Simulation summary

Task: estimate the r²SCAN+rVV10 result for a wurtzite Al$_{0.67}$Sc$_{0.33}$N(0001) thin-film capacitor with its top and bottom Al(111) electrodes shorted together (8 cation planes thick, ordered alloy with zigzag chains of the rarer cation, fcc Al strained to fit the film, abrupt single-domain model, with 1 N removed and 1 O added for each outermost cation at its top interface, polarized toward the top interface) (remark: the same calculation in HSE06 missed its lab check; an electrode reconstructed; carriers spilled into the film in r2SCAN+rVV10, so barriers and fields reflect a pinned band edge, not the interface).
Answer: electron barrier (interface that the polarization points away from) 0.70 eV, electron barrier (interface that the polarization points toward) -0.47 eV, hole barrier (interface that the polarization points away from) 2.30 eV and hole barrier (interface that the polarization points toward) 3.48 eV

Q: What does PBEsol at r²SCAN's lattice give for the H–Ga complex ($\mathrm{H_{i}}$–$\mathrm{Ga_{Ge}}$) in rutile GeO$_2$ (charge 0, C1 symmetry, local vibrational mode: the 3rd highest of 3, a bend or wag of H across its bond to O) (remark: may lie within the host's longitudinal optical band)?
A: The harmonic wavenumber is 869 cm-1.

Task: estimate the optB88-vdW//rev-vdW-DF2 result for CHC* → CH* + C* on Si-terminated CoSi$_2$(111) (remark: not checked against measurements; the surface itself rearranges).
Answer: reaction energy (each species adsorbed separately) 1.51 eV

Q: What does PBEsol give for S in place of Al at the Σ = 9 (221) symmetric tilt grain boundary (tilt axis [1-10]) in CsCl-type NiAl (one solute atom per 0.74 nm²) (remark: not checked against measurements)?
A: The segregation energy from a substitutional site in bulk NiAl (negative if bound) (most stable site) is -1.45 eV.

Q: What does ωB97M-V//ωB97X-D3(BJ) give for gaseous BCl2(AsH3) (name: (arsine)dichloroboron)?
A: The B 2p share of the orbital emptied by vertical ionization is 38 %, the Cl 3p share of the orbital emptied by vertical ionization is 20 %, the H 1s share of the orbital emptied by vertical ionization is 14 %, the B 2s share of the orbital emptied by vertical ionization is 6 %, the As 4p share of the orbital emptied by vertical ionization is 6 % and the share of the orbital emptied by vertical ionization that lies outside the free atoms' occupied shells is 14 %.

Task: estimate the r²SCAN-D4//ωB97X-D3(BJ) result for the reactant-side complex (gas-phase oxidative addition, Ru(CO)$_4$ + H$_2$O → RuH(OH)(CO)$_4$) (singlet) (remark: not checked against measurements).
Answer: enthalpy at 298 K relative to the separated reactants -31.7 kJ/mol

Task: estimate the optB88-vdW//r²SCAN+rVV10 result for the reaction Mo(MeCp)(CO)2(NO) → O* + C8H7MoNO2* (Mo(MeCp)(CO)2(NO) = dicarbonyl(methylcyclopentadienyl)(nitrosyl)molybdenum) at a full inhibitor layer of (dimethylamino)trimethylsilane (bound by SiMe3(NMe2) → SiC5H14N* + ½ H2; 2.0 per nm²), less one molecule per cell, on bare Mo(110) surface (1.54 nm² cell) (remark: not checked against measurements; an unconfirmed saddle).
Answer: transition-state energy (relative to the separated reactants) -6.16 eV, activation barrier (from the adsorbed state) 0.03 eV and shift of the transition-state energy by the inhibitor (inhibited less uninhibited surface, each at its best site) -0.18 eV

Q: What does ωB97M-V//r²SCAN+rVV10 give for the reaction O-AlCl2* + H2O → O-AlCl(OH)* + HCl (co-reactant's ligand exchange; following O-H* + AlCl3 → O-AlCl2* + HCl; the grafted Al is bonded to one O and one OH of the surface) on amorphous InGaZnO$_4$ with 6.9×10¹⁴ OH/cm² (1.16 nm² cell) (remark: not checked against measurements; one patch of a glass that a learned potential made)?
A: The adsorption energy before reaction (negative if bound) is -0.94 eV, the reaction energy (from the separated reactants to the separated products) is 0.39 eV, the reaction energy (from the separated reactants to the separated products, at the best site found) is 0.25 eV, the reaction energy (from the separated reactants to the adsorbed products, before desorption) is -0.03 eV and the desorption energy of the gaseous product is 0.42 eV.

Task: estimate the transition-state theory on r²SCAN+rVV10 result for the reaction ethanedithiol → C2H5S2* + H* (by S-H scission; ethanedithiol = 1,2-ethanedithiol) on bare W(110) surface (1.13 nm² cell, gas at 10 Pa) (remark: this method missed its lab check on sticking probabilities; with estimated vibrations).
Answer: log10 of the prefactor of the reaction from the adsorbed state in s⁻¹ (250 °C) 13.4 and log10 of the rate constant of the reaction from the adsorbed state in s⁻¹ (250 °C) 10.4

Task: estimate the HSE06 on r²SCAN geometries result for an O atom (bonded to 3 In and 1 Ga; to 2 In and 1 Ga without the defect; 3.72 Å from the defect) at interstitial H (charge +1; as a hydroxyl; nearest metals In at 2.7 Å, In at 2.8 Å, In at 2.9 Å, In at 3.0 Å and In at 3.1 Å) in amorphous In-Ga-Zn-O (In:Ga:Zn = 4:1:1) (remark: such values missed their lab check; a learned potential made the glass; includes a lasting rearrangement of the glass).
Answer: quadrupole coupling C_Q of ¹⁷O 3.53 MHz

Task: estimate the PBEsol result for Au migration by the vacancy mechanism in fcc Ir (Fm-3m) (path: the lowest for long-range travel, on Ir's site, paired with a vacancy of Ir) (remark: this method missed its lab check).
Answer: migration barrier at a hydrostatic volume change of -1.5% 2.988 eV, migration barrier at a hydrostatic volume change of +1.5% 2.746 eV, migration barrier at -2% biaxial strain in the (111) plane in the most favourable orientation 2.968 eV, migration barrier at +2% biaxial strain in the (111) plane in the most favourable orientation 2.533 eV, migration barrier at -1% strain under uniaxial stress along [100] in the most favourable orientation 2.805 eV and migration barrier at +1% strain under uniaxial stress along [100] in the most favourable orientation 2.683 eV

Task: estimate the ωB97M-V/SMD//B3LYP-D4 with 12 explicit outer waters plus a DLPNO-CCSD(T) correction found without them result for the aqueous equilibrium [TaO(OH)3(H2O)2] + C2H4O2 ⇌ [Ta(C2H3O2)(OH)4(H2O)] + H2O (ligand, in any protonation state: acetate) (remark: not checked against measurements, and ωB97M-V/SMD's mean absolute error on binding constants is 1.8 log units).
Answer: log10 of the equilibrium constant at 25 °C -2.8

Task: estimate the r²SCAN+rVV10 result for Cr(CO)$_6$/monolayer MoS$_2$, freestanding (coverage 0.72 per nm², intact).
Answer: shortest nonbonded distance from adsorbate O to surface S 3.40 Å

Task: estimate the r2SCAN result for N segregant at the O-terminated Rh(111)/SiO$_2$(0001) coincidence interface (SiO$_2$ as α-quartz) (most stable site, one solute atom per 0.81 nm², matched at 13:4 surface cells, rotated by 13.9°, SiO2 strained by -1.5% and -1.5%) (remark: an idealized interface, with no sites tried inside the SiO2).
Answer: shortest N-Rh distance from the solute 1.86 Å, Bader charge of the N solute -0.65 e and Voronoi volume of the N solute 12.7 Å³

Q: What does r²SCAN+rVV10 give for the reaction O-H* + Ru(EtCp)2 → O-Ru(EtCp)* + EtCpH (Ru(EtCp)2 = bis(ethylcyclopentadienyl)ruthenium) at a full inhibitor layer of hexamethyldisilazane (bound by SiMe3(NHSiMe3) + H* → SiC3H9* + SiC3H11N; 2.8 per nm²), less one molecule per cell, on amorphous SiO2 with 4.1 OH per nm² (1.45 nm² cell) (remark: one patch of a glass that a learned potential made; the slab has a lower form)?
A: The Bader charge of the reacting O atom at the transition state is -1.44 e, the Bader charge of the reacting H atom at the transition state is 0.43 e, the Bader charge of the reacting Ru atom at the transition state is 0.81 e and the Bader charge of the reacting C atom at the transition state is -0.18 e.

Q: What does DD-RSH-CAM give for N-site B in Si$_2$ON$_2$ (Cmc2$_1$, #36) (remark: the host's gap may be too wide)?
A: The transition level above valence band (-1/-2) is 6.29 eV and the transition level below conduction band (-1/-2) is 1.82 eV.